O vacancy–NH complex near the amorphous SiO2/amorphous InGaZnO4 interface (model 2), 1.3 Å into the amorphous InGaZnO4 from interface 2 by DFT (r2SCAN) (remark: one site in one model; a lower structure may be missing; not checked against measurements) → binding energy relative to an isolated NH radical (positive if bound) with the Fermi level at midgap of amorphous InGaZnO4 2.09 eV, energy needed to detach the bound NH as a free radical when the Fermi level lies at the conduction band minimum (CBM) of amorphous InGaZnO4 3.60 eV